Computed values

I$_4$NaY in P2/c; r2SCAN+U, at the ground state's structure; estimated E<sub>C</sub> − E_5d(Ce³⁺) 0.80 eV
BaHCl<sub>3</sub> in P2<sub>1</sub>/m; r2SCAN+U, at the ground state's structure; estimated E<sub>C</sub> − E_5d(Ce³⁺) 2.47 eV